| formula | symmetry | system | theory | remark | result |
|---|---|---|---|---|---|
| Ca₄SmB₃O₁₀ | No. 8 | substitutional La impurity at the Ca site (LaCa) (site 1 of 2), 1 in 8 | PBEsol | - | net spin moment of the cell 11 μB; largest spin moment on one atom 5.265 μB |
| TbRuGa₃ | No. 221 | neutral missing Ru atom (VRu), 30-atom cell | HSE06 | - | net spin moment of the cell 36.33 μB; largest spin moment on one atom 6.064 μB |
| FeCl₄ | No. 65 | neutral Fe-on-Cl antisite (FeCl) (1-fold site), 30-atom cell | optB88-vdW | doubtful: the moment doesn't fit the electron count, so bands are partly filled on this k-mesh | net spin moment of the cell 3.893 μB; largest spin moment on one atom 3.726 μB |
| Ag₂PbSnCl₆ | No. 146 | substitutional Zn impurity at the Ag site (ZnAg) (site 2 of 2), 25% Zn | LDA | doubtful | net spin moment of the cell 0.340 μB; largest spin moment on one atom 0.058 μB |
| Mg₂SiO₄ | No. 36 | substitutional Re impurity at the Si site (ReSi), 1 in 6 | r²SCAN | - | net spin moment of the cell 3 μB |
| Lu₂C₃N₆ | No. 167 | substitutional Cd impurity at the Lu site (CdLu), 1 in 8 | r²SCAN | - | net spin moment of the cell 1 μB; largest spin moment on one atom 0.044 μB |
| MgZn₃W₄O₁₆ | No. 3 | neutral interstitial Mg (Mgᵢ), 24-atom cell | r²SCAN | - | net spin moment of the cell 0.000 μB |
| MgHgZn₂Te₄ | No. 82 | substitutional Ga impurity at the Hg site (GaHg), 1 in 4 | M05-2X | doubtful | net spin moment of the cell 1 μB |
| NaAuO₂ | No. 63 | substitutional Co impurity at the Au site (CoAu), 1 in 8 | HLE16 | - | net spin moment of the cell 2 μB; largest spin moment on one atom 1.664 μB |
| BaCaRu2O8 | P-1 | N substituting for O (4-fold site), 1 in 24 | r2SCAN+D3(BJ) | - | net spin moment of the cell 11 μB; largest spin moment on one atom 0.912 μB |
| Sr₄Hf₃ZrO₁₂ | No. 2 | substitutional N impurity at the O site (NO) (site 6 of 6), 1 in 24 | PBEsol | - | net spin moment of the cell 1 μB; largest spin moment on one atom 0.620 μB |
| RbScTl₂Cl₆ | No. 146 | substitutional Co impurity at the Tl site (CoTl) (site 1 of 2), 1 in 6 | r²SCAN | - | net spin moment of the cell 2 μB; largest spin moment on one atom 1.932 μB |
| sinoite (Si₂N₂O) | - | substitutional Au impurity at the Si site (AuSi), 1 in 16 | r2SCAN+rVV10 | - | net spin moment of the cell 1 μB; largest spin moment on one atom 0.266 μB |
| ordered CdSe₀.₇₅Te₀.₂₅ | No. 6 | neutral Te-on-Cd antisite (TeCd) (site 3 of 4), 32-atom cell | LDA | doubtful: the moment doesn't fit the electron count, so bands are partly filled on this k-mesh | net spin moment of the cell 1.341 μB; largest spin moment on one atom 0.288 μB |
| YSc₂GaN₄ | No. 6 | substitutional Mg impurity at the Sc site (MgSc) (site 2 of 2), 1 in 8 | r2SCAN+rVV10 | doubtful: the moment doesn't fit the electron count, so bands are partly filled on this k-mesh | net spin moment of the cell 0.545 μB; largest spin moment on one atom 0.099 μB |
| vacancy-ordered double perovskite Cs₂TeI₆ | - | neutral missing I atom (VI), 36-atom cell | r²SCAN | - | net spin moment of the cell 1 μB; largest spin moment on one atom 0.384 μB |
| GaNbO₄ | No. 82 | substitutional Zr impurity at the Nb site (ZrNb), 1 in 4 | r²SCAN | - | net spin moment of the cell 1.001 μB; largest spin moment on one atom 0.191 μB |
| CoSb₂O₆ | No. 162 | neutral missing Sb atom (VSb), 27-atom cell | mTASK | not the ground state | net spin moment of the cell 14 μB; largest spin moment on one atom 3.136 μB |
| Sn₄GeS₅Se₅ | - | neutral missing S atom (VS) (site 1 of 5) in a sheet, 30-atom cell | r²SCAN | doubtful: the moment doesn't fit the electron count, so bands are partly filled on this k-mesh | net spin moment of the cell 0.667 μB; largest spin moment on one atom 0.113 μB |
| Fe₃Al₂Si₃ | No. 2 | substitutional Ta impurity at the Al site (TaAl) (13-fold site), 1 in 8 | SCAN+rVV10 | doubtful | net spin moment of the cell 2 μB; largest spin moment on one atom 1.161 μB |
| orthorhombic LaScO3 | Pnma | P substituting for O (5-fold site), 8.33% P | optB86b-vdW | - | net spin moment of the cell 0.999 μB; largest spin moment on one atom 0.301 μB |
| ilmenite-type ZnSnO₃ | No. 148 | substitutional Sc impurity at the Sn site (ScSn), 25% Sc | r²SCAN | - | net spin moment of the cell 1 μB; largest spin moment on one atom 0.113 μB |
| BaGa₂Se₄ | No. 66 | substitutional P impurity at the Se site (PSe) (site 1 of 2), 1 in 16 | r²SCAN | - | net spin moment of the cell 1 μB; largest spin moment on one atom 0.449 μB |
| chalcopyrite CuAlSe₂ | - | substitutional Sn impurity at the Se site (SnSe), 1 in 16 | HLE16 | - | net spin moment of the cell 1.996 μB; largest spin moment on one atom 0.674 μB |